Computed values

- (111) surface of germanium with one F atop every top-layer Ge atom, etch step (*Ge)2GeF2 + HCl(g) → (*Ge)GeClF2 + *GeH (HCl breaking the Ge-Ge back bond; once the site has reacted with 1 F2), surface area of 1.25 nm² per cell: rev-vdW-DF2//r2SCAN+rVV10 (remark: not checked against measurements; an adsorbed atom starts beneath the surface) adsorption energy before reaction (negative if bound) -0.20 eV, reaction energy (from the separated reactants to the product, at the best site found) -0.04 eV
- HfO2 in the polar orthorhombic (Pca2₁) phase with anion-site N (3.12%) and compensating vacancies on 1.56% of the O sites, Hf32O61N2 supercell, -2% biaxial strain in the (001) film plane: r2SCAN+rVV10 mean Born effective charge of Hf 5.17 e, mean Born effective charge of O -2.61 e, mean Born effective charge of N -3.07 e
- MgO in Fm-3m, Pt migration by the interstitial mechanism, path: the lowest for long-range travel, charge 0: GGA-PBEsol (remark: not checked against measurements) lowest principal value of the saddle's elastic dipole less the ground state's orientation average (positive if it expands the crystal) -4.9 eV, middle principal value of the saddle's elastic dipole less the ground state's orientation average (positive if it expands the crystal) -0.2 eV, highest principal value of the saddle's elastic dipole less the ground state's orientation average (positive if it expands the crystal) 6.1 eV
- fluorine-terminated m-HfO2(-111) with a F surface density of 18.3 nm⁻², reaction Hf* + F* + HNMe2(g) → Hf(NMe2)* + HF(g) at a top Hf atom (originally bonded to 6 F; already out on the surface, 6.3 Å from its lattice site), rebuilt surface structure, A_cell = 1.31 nm²: rev-vdW-DF2//r2SCAN+rVV10 (remark: not checked against measurements; includes a rearrangement of the surface; the surface has many rebuilt forms, and lower ones may exist; the surface is metastable, as it has a lower form) reaction energy of the ligand's uptake 0.90 eV
- fcc Ni, migration of the Au_Ni–V_Ni pair, path: the lowest for long-range travel: RPBE (remark: this method missed its lab check) migration barrier at a hydrostatic volume change of -1.5% 1.125 eV, migration barrier at a hydrostatic volume change of +1.5% 1.060 eV, migration barrier at -2% biaxial strain in the (111) plane in the most favourable orientation 1.136 eV, migration barrier at +2% biaxial strain in the (111) plane in the most favourable orientation 1.032 eV, migration barrier at -1% strain under uniaxial stress along [100] in the most favourable orientation 1.060 eV, migration barrier at +1% strain under uniaxial stress along [100] in the most favourable orientation 1.028 eV
- ZrO2 glass, reaction Zr-O + HBr → Zr-Br + H-O of one molecule with one Zr-O bond, product state for one 1.96 Å Zr–O bond chosen for a low-energy transition state, attacked Zr bonded to 6 O, leaving O bonded to 2 Zr with a bond angle of 146°: r2SCAN+rVV10 (remark: a learned potential made the glass; other bonds change too) Bader charge of the attacked Zr 2.60 e, Bader charge of the leaving O -1.36 e, Bader charge of the molecule's Br -0.62 e, Bader charge of the transferred H 0.64 e
- Ru2Al3 in I4/mmm, no. 139, one S atom captured by the Ru monovacancy, 4 Ru and 5 Al around S, with one Al hop giving V_Al + Al_Ru: r²SCAN shortest S-Ru distance 2.33 Å, shortest S-Al distance 2.68 Å, distance of S from the nearest ideal Al site (a vacated one) 0.19 Å
- a-In-Zn-O (cation ratio In:Zn = 1:1), 19 O atoms (those within 4 Å of the defect) at an O vacancy with one H 3.4 Å away (charge -1; as H on metal; the missing O was bonded to 3 In and 1 Zn; the metals nearest to the vacant site are Zn at 1.6 Å, In at 1.9 Å, In at 1.9 Å, In at 2.8 Å and In at 3.4 Å): r²SCAN (remark: not checked against measurements; a learned potential made the glass; it may ionize in a larger cell; metals trap two of the electrons, and in HSE06 such forms are almost never as stable as charge +1; without the cell's charged background, about 0.2 eV higher per unit of positive charge) mean initial-state O 1s binding-energy shift (relative to the same atoms without the defect) -0.01 eV
- Ni(tmeda)Cl2 adsorbed on Ni/Si-terminated NiSi(111) precovered with 5.2 Cl per nm², 1.54 nm² cell, tmeda: tetramethylethylenediamine: rev-vdW-DF2 (remark: this method missed its lab check on clean surfaces; the layer rearranges into a higher form than its reference, and a lower one may exist; it may split as it lands; the search may have missed a lower arrangement of the layer; it binds differently on the clean surface) change in adsorption energy from the clean surface (positive if weaker) 1.01 eV
- (100) silicon substrate, originally bare with buckled dimers in a p(2×2) pattern, that has taken up 6.8 × 10¹⁴ Br atoms cm⁻², recoil ejection of SiBr from the surface, center-of-mass impulse on SiBr along the outward normal, with its Si atom 2.10 Å below the highest atom and 3 Si-Si bonds to the substrate, cell area 1.18 nm², T = 0 K: r2SCAN molecular dynamics (remark: this method missed its lab check on differences between elements' cohesive energies; a weaker kick already tears the group apart; the threshold for a recoil of one of its atoms alone could be quite different) threshold recoil energy 16.1 eV, ratio of the threshold recoil energy to the frozen-atom removal energy 2.59
- a-Ga-Zn-O (cation ratio Ga:Zn = 1:1), O atom (bonded to 1 Ga and 3 Zn; to 1 Ga and 2 Zn without the defect; 1.92 Å from the defect) at an O vacancy holding one H (charge -1; as H on metal; the missing O was bonded to 1 Ga and 3 Zn; nearest metals Zn at 1.7 Å, Zn at 1.9 Å, Ga at 2.2 Å, Zn at 2.6 Å and Ga at 3.2 Å): r²SCAN (remark: such values missed their lab check; a learned potential made the glass; metals trap two of the electrons) quadrupole coupling C_Q of ¹⁷O -3.50 MHz, field-gradient asymmetry η 0.42
- gaseous Nb(tBu)Cl4, name: (tert-butyl)tetrachloroniobium: ωB97X-D3(BJ) zero-point energy 3.471 eV
- the reaction HF* → F* + H* on Pt(111): rev-vdW-DF2 (remark: not checked against measurements) reaction energy (each species adsorbed separately) 0.49 eV
- BH3* → BH2* + H* on Ir(211) already carrying 3.7 × 10¹⁴ B adatoms/cm², in-plane cell area 1.09 nm²: r2SCAN+rVV10//rev-vdW-DF2 (remark: the same calculation in rev-vdW-DF2 missed its lab check on clean surfaces' barriers; an adsorbed state may be short-lived; no saddle was found on the path; the top lies below the separated reactants or products) energy of the proposed path's top above the separately adsorbed products -0.20 eV
- GaAlSb2 in P-4m2, no. 115, titanium substitutional on aluminum (Ti_Al), atomically ordered alloy: r2SCAN+rVV10 Bader charge of the Ti atom (defect charge +1) 1.37 e, Bader charge of the Ti atom (defect charge 0) 1.30 e, Bader charge of the Ti atom (defect charge -1) 1.17 e
- wurtzite AlN in P63mc, no. 186, silver substitutional on aluminum (Ag_Al), q = +1, S = 3/2, n_def = 1×10²⁰ cm⁻³, without phonon–carrier scattering, orientational average: HSE06 (partly with r2SCAN force constants) + T-matrix and Boltzmann transport (remark: the same calculation in r2SCAN missed its lab check on dopants that give free carriers; the defect's scattering is probably a little low; leaves out scattering by the defect's spin or reorientation; from a small supercell, whose images affect the defect strongly) reduction of the lattice thermal conductivity at 300 K 65 %, added thermal resistivity at 300 K 5.4 m K/kW
- sinoite (Si2N2O), aluminum substitutional on silicon neighboring a carbon substitutional on nitrogen (Al_Si–C_N), defect charge 0, C1 point symmetry: r²SCAN mean distance from C to 2 Si neighbours (for the defect's C) 1.817 Å, net spin moment 0 μB
- protonolysis of Si(CH3)2(N(CH3)2)(OH) by H2O in the gas phase, yielding Si(CH3)(N(CH3)2)(OH)2 and CH4: ωB97X-D3(BJ) Si-C distance (reacting bond in the first reactant) 1.87 Å, Si-C Mayer bond order (reacting bond in the first reactant) 1.12, Hirshfeld charge on the Si in the first reactant 0.45 e, H-O distance (reacting bond in the second reactant) 0.96 Å, H-O Mayer bond order (reacting bond in the second reactant) 1.00
- H interstitial in amorphous Sn-Zn-O (Sn:Zn = 1:1), site-averaged value: HSE06 + transition-state theory with r2SCAN prefactors (remark: a learned potential made the glass; not checked against measurements; in r2SCAN it would probably ionise first at some sites) log10 of the lowest-barrier hop's rate per second (charge -1, H moves among the metals, at 100 °C) 0.4, log10 of the lowest-barrier hop's rate per second (charge -1, H moves among the metals, at 250 °C) 4.0, log10 of the lowest-barrier hop's rate per second (charge -1, H moves among the metals, at 400 °C) 6.0
- step Al(N,N'-dimethylacetamidinate)I2* → AlI2* + N,N'-dimethylacetamidinate* on Al-terminated NiAl(100), Me-amd: N,N'-dimethylacetamidinate: harmonic transition-state theory on RPBE//rev-vdW-DF2 (remark: an adsorbate has partly split; the surface itself rearranges; only an estimate, as no saddle converged; further bonds break past the saddle) log10 of the backward rate constant in s⁻¹ (300 °C, per site at unit coverages) 1.3
- alpha-quartz SiO2 in P3221, no. 154, boron at an interstitial site (B_i), total spin moment of 1 μB in the 0 charge state and 0 μB in the -1 charge state, with a metastable structure in the -1 charge state: HISS (remark: one charge is never the lowest (negative U); a lower electronic state was found; one vibration describes it poorly; such values missed their lab check) Huang Rhys factor (charge 0, from the geometry of charge -1) 100, effective phonon energy (charge 0, along the 0/-1 configuration coordinate) 24 meV, Huang Rhys factor (charge -1, from the geometry of charge 0) 53, effective phonon energy (charge -1, along the 0/-1 configuration coordinate) 39 meV, emission width at 0 K (hole capture at charge -1) 0.66 eV
- zinc-blende CdTe in F-43m, Cd on Te's site, charge 0, atom: Cd with 4 Cd at 2.83 to 2.90 Å, part of the defect: r2SCAN ΔSCF (remark: such values missed their lab check, which had only other elements) core-level Cd 3d binding-energy shift (relative to the perfect crystal) 0.16 eV, initial-state part of the Cd 3d shift (relative to the perfect crystal) 0.29 eV, final-state (screening) part of the Cd 3d shift (relative to the perfect crystal) -0.13 eV
- non-crystalline In–Ga–Zn oxide with [In]:[Ga]:[Zn] = 2:3:1, O atom (neighbours Ga at 1.92 Å (which has 3 O), Zn at 1.93 Å (4 O), In at 2.17 Å (6 O), In at 2.50 Å (4 O); 2.44 Å from the defect) at an O vacancy holding one H (charge -1; as H on metal; the missing O was bonded to 2 In and 2 Ga; nearest metals In at 1.6 Å, In at 2.1 Å, Ga at 2.2 Å, Ga at 2.3 Å and Zn at 3.4 Å): LAK on r2SCAN geometries (remark: such values missed their lab check; a learned potential made the glass; metals trap two of the electrons, and in HSE06 such forms are almost never as stable as charge +1) quadrupole coupling C_Q of ¹⁷O -2.62 MHz, field-gradient asymmetry η 0.72
- cristobalite-like GeSe2 in I-42d, no. 122, gold at an interstitial site (Au_i): r2SCAN+rVV10 distance from the Au atom to its nearest neighbour, Se (charge +1) 2.58 Å